Calculated properties

Calculations on LaSeO3F in P-1, triclinic with DFT (r2SCAN) yield a formation energy of -2.54 eV per atom. Calculations on Eu2Mg4SiGe3 in Amm2, orthorhombic with BEEF-vdW (remark: doubtful: it includes the strain energy of another functional's geometry) yield a formation energy of -0.41 eV per atom. With SOGGA, we obtain for InAu2SnBi in C2/m, monoclinic (remark: doubtful: it includes the strain energy of another functional's geometry) a formation energy of -0.12 eV per atom. With DFT-PBEsol, we obtain for BaCaPt in P4/nmm a formation energy of -0.63 eV per atom. Calculations on AuHf in P4/nmm with DFT (r2SCAN) yield a formation energy of -0.60 eV per atom. With hybrid DFT (HSE06), we obtain for MgHfIr2 in P4/mmm (remark: doubtful: it includes the strain energy of another functional's geometry) a formation energy of -0.99 eV per atom. With rVV10, we obtain for ordered Hf0.8Zr0.2Se2 in C2/m, monoclinic a formation energy of -1.29 eV per atom. Calculations on Ta2Au in Fmmm, orthorhombic with MS-PBEl (remark: doubtful: it includes the strain energy of another functional's geometry) yield a formation energy of -0.15 eV per atom. With PET-OMat-S+D3(BJ) (machine-learned potential), we obtain for MgZnHg4Se6 in Cm, monoclinic a formation energy of -0.40 eV per atom. Calculations on Nb3Ru in Cmcm with hybrid DFT (HSE06) (remark: doubtful: it includes the strain energy of another functional's geometry) yield a formation energy of -0.31 eV per atom. Calculations on SrPtTeO6 in P312, trigonal with MACE-MPA-0 (machine-learned potential) yield a formation energy of -1.61 eV per atom. With DFT (LDA), we obtain for Hf4TiSSe9 in Cm (remark: doubtful: it includes the strain energy of another functional's geometry) a formation energy of -1.30 eV per atom. Calculations on Nb2N3 in Pnma, orthorhombic with PET-OMAD-S (machine-learned potential) yield a formation energy of -1.14 eV per atom. With DFT (r2SCAN), we obtain for Ag3Br2Cl2 in P-1, triclinic a formation energy of -0.58 eV per atom. With optB88-vdW, we obtain for an atomically thin sheet of ZrV2Te6 in C2/m, monoclinic (1 layer) (remark: doubtful: it includes the strain energy of another functional's geometry) a formation energy of -0.38 eV per atom. With MACE-MPA-0 (machine-learned potential), we obtain for La4Cu8Ge2SbP5 in Fmm2, orthorhombic a formation energy of -0.67 eV per atom. Calculations on CsLiTeCl6 in P312 with hybrid DFT (HSE06) yield a formation energy of -1.25 eV per atom. Calculations on Ir3Pt in P4/mmm with PET-MAD-S 1.6 (machine-learned potential) yield a formation energy of 0.04 eV per atom. Calculations on NiCu2Al in P4/mmm with hybrid DFT (HSE06) yield a formation energy of -0.28 eV per atom. Calculations on MgScPd4Ga2 in R-3m, rhombohedral with DFT (r2SCAN) yield a formation energy of -0.80 eV per atom. Calculations on Co4NiCu2 in R3m with DFT-PBEsol yield a formation energy of 0.08 eV per atom. Calculations on MnRhTe in F-43m, cubic with WC (remark: doubtful: it includes the strain energy of another functional's geometry) yield a formation energy of -0.12 eV per atom. With r²SCAN+D3(BJ), we obtain for an atomically thin sheet of YInI6 in C2, monoclinic (1 layer) a formation energy of -1.33 eV per atom. Calculations on Hf2Zr2TiN5 in I4mm, tetragonal with PET-OMat-S (machine-learned potential) yield a formation energy of -1.79 eV per atom. Calculations on MgInSiN3 in Cc, monoclinic with DFT (LDA) yield a formation energy of -1.21 eV per atom. Calculations on PtCu6 in R-3, rhombohedral with r²SCAN+rVV10 (remark: doubtful: it includes the strain energy of another functional's geometry) yield a formation energy of -0.08 eV per atom. Calculations on Mg5Zr4 in I4/mmm, tetragonal with SevenNet-l3i5 (machine-learned potential) yield a formation energy of 0.05 eV per atom. Calculations on Zn3SeTe2 in P63mc, hexagonal with PET-OMat-S (machine-learned potential) yield a formation energy of -0.53 eV per atom. With hybrid DFT (HSE06), we obtain for Ni6In2N in Fm-3m, cubic (remark: doubtful: it includes the strain energy of another functional's geometry) a formation energy of -0.12 eV per atom. With MACE-MPA-0 (machine-learned potential), we obtain for ordered Sn0.875Ge0.125Te in Cm, monoclinic (remark: doubtful: it includes the strain energy of another functional's geometry) a formation energy of -0.25 eV per atom. With DFT (r2SCAN), we obtain for CaCo4Sn6 in I-42m, tetragonal a formation energy of -0.12 eV per atom. With DFT-PBEsol, we obtain for NbVO4 in Cmcm, orthorhombic (remark: doubtful: two programs disagree under PBEsol) a formation energy of -2.42 eV per atom.